Computed values

At the r²SCAN on HSE06 geometries level, a manganese substitutional on silicon in zinc blende SiC (3C polytype, charge -2, spin 5/2, about Td symmetry, nucleus: C with 4 Si at 1.87 to 1.90 Å, 4.78 Å from the atom with the most spin, mean of 12 alike) (remark: in a test radical the isotropic part was over 25% off the all-electron value) shows an isotropic ¹³C hyperfine coupling constant of 3.56 MHz and a ¹³C anisotropic hyperfine parameter b (A∥ = a + 2b) of 0.28 MHz.